At the HSE06 on r2SCAN geometries level, an O atom (bonded to 1 In, 1 Ga and 1 Zn; 2.63 Å from the defect) at interstitial H (charge +1; as a hydroxyl; nearest metals Ga at 2.4 Å, Zn at 2.5 Å, In at 2.9 Å, Zn at 2.9 Å and Zn at 3.0 Å) in low-density a-InGaZnO4 model with ρ = 5.24 g·cm⁻³ (remark: such values missed their lab check; a learned potential made the glass; includes a lasting rearrangement of the glass; the sign means little, as η is near 1) shows a quadrupole coupling C_Q of ¹⁷O of -5.41 MHz.